Task: estimate the revTPSS result for palmierite-type Ba3Nb2O8 (remark: doubtful).
Answer: hole effective mass (harmonic mean over directions) 3.551 mₑ

Q: What does TASK give for CdZnGeSe4 [I-4] (remark: doubtful)?
A: The hole effective mass (harmonic mean over directions) is 0.450 mₑ.